Computed values

Al2Si2TeSe (space group #10) / LDA (remark: doubtful) / CBM effective mass 0.40 mₑ
In3Te4 (space group #166), germanium dopant on an indium site (GeIn) (site 1 of 2), sublattice concentration 1/12 / r2SCAN+D3(BJ) / substitution energy E_sub 0.91 eV
Fr8Hg2AsP3 (space group #6) / r2SCAN / CBM effective mass 0.25 mₑ
Ba3FeSn2O9 (space group #164), neutral interstitial oxygen (O(i)), 30-atom cell, μ_i = μ_i(pure element) / r2SCAN (remark: doubtful: the cells may differ in a second way, such as a distortion that only some of them made, so their differences needn't come from the stated change) / energy of formation 1.51 eV
W2B2C (space group #44) / r2SCAN / density of states within about 0.4 eV of the Fermi energy 0.371 states/eV per atom
MnPtSe4 (space group #12), sheet, 1 ML / rVV10 (remark: not the ground state) / CBM depth below vacuum 5.20 eV
Nb2TiC3 (space group #12) / r2SCAN+D3(BJ) / average volume per atom 10.8 Å³ per atom
MgZnMo2N4 (space group #164) / r2SCAN / a 2.900 Å / c 10.82 Å
VSe2, chlorine dopant on a selenium site (Cl(Se)) in a sheet, sublattice concentration 1/24 / PBEsol (remark: doubtful: the moment doesn't fit the electron count, so bands are partly filled on this k-mesh) / calculated ε(lowest unoccupied) − ε(highest occupied) 0.000 eV
UMoB4 (space group #65) / PBEsol+SOC (remark: doubtful) / magnetic moment 0.03 μ_B/atom
half-Heusler VRuSb(110) surface, 12.7 Å thick film / r2SCAN / surface energy per unit area 1.81 J/m^2
AgBS2 (space group #161), potassium dopant on a silver site (KAg), sublattice concentration 1/6 / DD-r2SCANH / calculated width of the largest electronic gap close to E_F 3.233 eV / calculated ε(lowest unoccupied) − ε(highest occupied) 3.233 eV